Calculated properties

Y₃VO₆ (Cmc2₁) by r2SCAN meta-GGA → shear modulus 63 GPa, Young's modulus 165 GPa
ThSbTe (P4/nmm) by r2SCAN+rVV10 → shear modulus 36 GPa, Young's modulus 94 GPa
rock-salt YBi (Fm-3m) by r2SCAN+rVV10 → shear modulus 37 GPa, Young's modulus 92 GPa
Ag₈Al₇HfTe₁₆ (I4̄) by DFT (PBEsol) → shear modulus 15 GPa, Young's modulus 42 GPa
La₃Ge₅ (Fdd2) by r2SCAN meta-GGA → shear modulus 40 GPa, Young's modulus 101 GPa
TiTa₆W₅ (Immm) by r2SCAN meta-GGA → shear modulus 85 GPa, Young's modulus 229 GPa
Ba₃Sc₂O₇ (I4/mmm) by r2SCAN meta-GGA → shear modulus 46 GPa, Young's modulus 121 GPa
half-Heusler HoPtSb by r2SCAN meta-GGA → shear modulus 55 GPa, Young's modulus 142 GPa
ordered Hg₀.₄Cd₀.₄Zn₀.₂Te (C2) by r2SCAN meta-GGA → shear modulus 16 GPa, Young's modulus 42 GPa
SrIrGa₃ (Cmcm) by r2SCAN meta-GGA → shear modulus 39 GPa, Young's modulus 99 GPa
Sb4Se3 (R-3m) by r2SCAN+D4 → shear modulus 20 GPa, Young's modulus 50 GPa
Sc₂Ni₃P₄ (P4̄m2) by r2SCAN meta-GGA → shear modulus 84 GPa, Young's modulus 213 GPa